DFT results

Within DFT-PBEsol, Ti2LaSbO6 in Cm (at 8 GPa) is found to have a DOS near EF (about ±0.2 eV) of 0.139 states/eV per atom.

L10 CuNi was studied in DFT-PBEsol (remark: doubtful: the average over energy may be far from the value at the Fermi level itself, and can even change the other way), where its DOS near EF (about ±0.2 eV) equals 1.422 states/eV per atom.

Sn2K2H5Br in P4/mmm (at 1 GPa) was studied in r2SCAN+rVV10 (remark: doubtful), where its DOS near EF (about ±0.2 eV) equals 0.066 states/eV per atom.

WN in P63/mmc was studied in DFT-PBEsol, where its DOS near EF (about ±0.2 eV) equals 0.328 states/eV per atom.

AuMnP in P-62m was studied in SCAN, where its DOS near EF (about ±0.2 eV) equals 0.582 states/eV per atom, its spin polarization P close to the Fermi level equals -21.77 % and its largest single-site spin moment (m_max) equals 4.000 Bohr magnetons.

Ni4ZnO5 in Immm was studied in DFT-PBE, where its DOS near EF (about ±0.2 eV) equals 0.434 states/eV per atom, its spin polarization P close to the Fermi level equals 4.88 % and its largest single-site spin moment (m_max) equals 1.504 Bohr magnetons.

ScAuCs2I6 in P4/mmm (constrained to the Cs2AuAlI6 lattice) was studied in DFT-r2SCAN (remark: doubtful: the k-mesh, or the interpolation on it, may be too coarse), where its DOS near EF (about ±0.2 eV) equals 0.115 states/eV per atom.

NbNCl in Pmn21 was studied in DFT (LDA), where its DOS near EF (about ±0.2 eV) equals 0.392 states/eV per atom.

Within DFT-PBEsol, AgInTe2 in P-421m (remark: doubtful) is found to have a DOS near EF (about ±0.2 eV) of 0.236 states/eV per atom.

Within DFT-r2SCAN, Mo3TiN2 in Imm2 (sheared by +0.75% between the [010] and [100] axes) is found to have a DOS near EF (about ±0.2 eV) of 0.339 states/eV per atom, a strain energy of 0.367 meV/atom and a τ of 1.329 GPa.

Ti2CN in P4/mmm (-0.8% uniaxial deformation along [100]) was studied in DFT-PBE, where its DOS near EF (about ±0.2 eV) equals 0.319 states/eV per atom, its average Fermi velocity equals 5.962 10⁵ m/s, its strain energy equals 0.937 meV/atom and its uniaxial stress (tension positive) equals -3.835 GPa.

Within revPBE, Mg2MoN2Br in P-6m2 (on the lattice of Mg2MoN2Cl) (remark: doubtful) is found to have a DOS near EF (about ±0.2 eV) of 0.427 states/eV per atom.

A freestanding sheet of ReMo3S8 (under an in-plane biaxial strain of +2%) was studied in DFT-PBE, where its DOS near EF (about ±0.2 eV) equals 0.286 states/eV per atom.

Ti3C2F in P-4m2 was studied in DFT-PBEsol, where its DOS near EF (about ±0.2 eV) equals 0.843 states/eV per atom.

Within DFT-PBE, Nb3CN2 in P-3m1 (+1.2% biaxial strain in the (0001) plane) is found to have a DOS near EF (about ±0.2 eV) of 0.469 states/eV per atom.

BiTe in R-3m (+0.5% isotropic strain within the (0001) plane) was studied in vdW-DF-cx, where its DOS near EF (about ±0.2 eV) equals 0.617 states/eV per atom, its strain energy equals 0.344 meV/atom and its average in-plane normal stress (+ tensile, − compressive) equals 0.306 GPa.